Computed values

crystal & space group & system & theory & remark & result \\
\hline
(100)-oriented tetragonal WRhPtNi surface & I-4m2 & 3.8 Å slab & vdW-DF & - & electronic density of states near the Fermi level (within about 0.2 eV) 1.185 states/eV per atom \\
orthorhombic InAl₅P₆ & C222 & V_P× (next to 4 Al), 24-atom cell, μ_i = μ_i(pure element) & SevenNet-l3i5+D3(BJ) (machine-learned potential) & - & defect formation enthalpy ΔH_f 4.26 eV \\
monoclinic Pt₇PdGe₃Si₅ & Pm & V_Pt× (next to 1 Ge, 4 Pt and 5 Si), 32-atom cell, μ_i = μ_i(pure element) & MACE-MPA-0 (machine-learned potential) & - & defect formation enthalpy ΔH_f 1.78 eV \\
monoclinic GdBiO₄ & C2/c & Sn_Bi, on 1 of 4 sublattice sites & r2SCAN meta-GGA & - & substitution energy -0.92 eV \\
trigonal TiSnS₄ & P3m1 & V_Sn× (site 1 of 2), simulation box of 36 atoms & HSE06+D3(BJ) & doubtful: a hybrid seldom loses a moment, so this one has probably kept a false state from its start & theoretical max. energy gap near E_F 0.202 eV; theoretical occupied-unoccupied gap 0.000 eV; total spin moment per cell 0.000 μ_B; maximum site-projected spin moment 0.001 μ_B \\
(11-20)-oriented trigonal Zr₂O surface & P-3m1 & 4.9 Å slab & MS-PBEl & - & electronic density of states near the Fermi level (within about 0.2 eV) 0.793 states/eV per atom \\
InGa3Al2P6 & Pmm2 & neutral P vacancy (site 6 of 6), 24-atom cell & DFT (PBEsol) & - & theoretical max. energy gap near E_F 0.353 eV; theoretical occupied-unoccupied gap 0.000 eV \\
tetragonal CaPt₄P₂ & P4₂/mnm & - & HSE06 hybrid DFT & - & electronic density of states near the Fermi level (within about 0.4 eV) 0.372 states/eV per atom \\
hexagonal UPtGa & P-62m & - & AM05 & - & electronic density of states near the Fermi level (within about 0.4 eV) 1.877 states/eV per atom; electron spin polarization in an energy window around E_F 66.86 %; maximum site-projected spin moment 1.869 μ_B \\
(100)-oriented tetragonal CsNaPo surface & P4/nmm & 5.4 Å slab & DFT (PBEsol) & - & E_surf 0.23 J/m² \\
(10-10)-oriented hexagonal Y₃PtZn₃Si₂ surface & P-62m & 5.9 Å slab & DFT (PBEsol) & - & E_surf 1.58 J/m² \\
tetragonal TiMn₂Al & P4/mmm & V_Al×, 32-atom cell, μ_i = μ_i(pure element) & r2SCAN meta-GGA & doubtful & defect formation enthalpy ΔH_f 3.39 eV \\
delafossite copper aluminum oxide & R-3m & Ir_Al, on 1 of 7 sublattice sites & DFT (PBEsol) & - & substitution energy 6.75 eV \\
triclinic CuInSnTeSe₃ & P1 & - & PET-MAD-S 1.6+D3(BJ) (machine-learned potential) & - & polycrystalline shear modulus in the Voigt-Reuss-Hill approximation 17.84 GPa; polycrystalline Young's modulus (Hill) 45.74 GPa; maximum zone-centre vibrational frequency of the computational cell 221.5 cm^-1; mixing enthalpy with respect to I-4 CuInSnTe₄ and I-4 CuInSnSe₄ 6.635 meV/atom; VRH Poisson's ratio 0.282; longitudinal sound velocity v_l (polycrystalline) 3.218 km s⁻¹ \\
orthorhombic MgPt₄Ni₂Pd₂ & Imm2 & - & EAM (force field) & - & S-wave velocity of the polycrystalline material 1.987 km s⁻¹; elastic Debye temperature θ_D 273.7 K \\
CdZnPb2As4 & I-4 & - & r2SCAN meta-GGA & - & theoretical density 6.537 g cm⁻³; average nearest-neighbour interatomic distance 2.560 Å; unit-cell parameter a 6.077 Å; unit cell dimension c 12.27 Å; mean Pb–neighbor distance (4 nearest neighbors) 2.725 Å \\
B2S2O9 & C2 & sheet, 2 layers & PET-MAD-S 1.6+D3(BJ) (machine-learned potential) & - & cleaving energy 0.23 J/m² \\
Sc5Ag4In & P4/mmm & (110) surface, 4.8 Å film & r2SCAN+SOC & doubtful: it includes the strain energy of another functional's geometry & E_surf 1.20 J/m² \\
CdSnCl6 & R-3 & neutral Cd interstitial, 32-atom cell & HSE06 hybrid DFT & doubtful & theoretical max. energy gap near E_F 1.708 eV \\
tetragonal In₂SbP & P-4m2 & - & DFT-LDA & - & mean atomic volume 29.1 Å^3/atom \\
(11-20)-oriented zirconium carbosulfide MAX phase surface & - & 6.8 Å slab & r2SCAN meta-GGA & - & E_surf 2.35 J/m² \\
Ca6ZnAl & I4/mmm & (100) surface, 7.9 Å film & r2SCAN meta-GGA & - & average nearest-neighbour interatomic distance 3.331 Å; film thickness t from the outermost nuclear positions 5.463 Å; shortest nearest-neighbor distance 3.056 Å \\
LaHfP2 & R-3m & neutral Hf vacancy, 28-atom cell, from the pure elements & r2SCAN meta-GGA & - & defect formation enthalpy ΔH_f 4.46 eV \\
tetragonal Fe₂IrAl₃ & P4/mmm & - & r2SCAN meta-GGA & doubtful: the run may have ended in a false, metastable or unconverged electronic or spin state & elastic constant C11 6.00 GPa; elastic constant C12 -86.24 GPa; elastic constant C13 176.4 GPa \\
tetragonal TiCu₂Ge & P4/mmm & Cu_Ti×, simulation box of 32 atoms & HSE06 hybrid DFT & - & electronic density of states near the Fermi level (within about 0.4 eV) 0.381 states/eV per atom \\
tetragonal Rb₂SeBr₄ & I4/mmm & Te_Br, on 1 of 16 sublattice sites & r2SCAN+D3(BJ)-ATM & - & total spin moment per cell 1 μ_B; maximum site-projected spin moment 0.291 μ_B \\
(100)-oriented tetragonal FeIr₂Pt surface & I-4m2 & 7.6 Å slab & BLYP & doubtful: it includes the strain energy of another functional's geometry & E_surf 1.92 J/m² \\
monoclinic Ba₄GeTeI₂ & P2/m & - & MS-B86bl & - & theoretical max. energy gap near E_F 0.208 eV; theoretical occupied-unoccupied gap 0.208 eV \\
(001)-oriented orthorhombic ZrCoGe surface & Pnma & 10.7 Å slab & r2SCAN+rVV10 & - & electron work function 3.52 eV \\
ZrNbN & P4/nmm & (100) surface, 6.6 Å film & SevenNet-0 (machine-learned potential) & - & E_surf 1.67 J/m² \\
(11-20)-oriented rhombohedral HgGe₂S₂ surface & R-3m & 7.1 Å slab & r2SCAN meta-GGA & - & average nearest-neighbour interatomic distance 2.454 Å; film thickness t from the outermost nuclear positions 5.336 Å; shortest nearest-neighbor distance 2.252 Å \\
LaRhSi & P213 & (001) surface, 9.5 Å film & DFT (PBEsol) & - & E_surf 1.47 J/m² \\